DFT results

SevenNet-l3i5+D3(BJ) (machine-learned potential) run on Br4Cl2Cs2LaNa (space group I4/mmm, no. 139) (remark: doubtful: the cell and its end members may not have kept one structure) finished: ΔE_mix vs. I4/mmm Cs2NaLaCl6 and I4/mmm Cs2NaLaBr6 = 1.011 meV/atom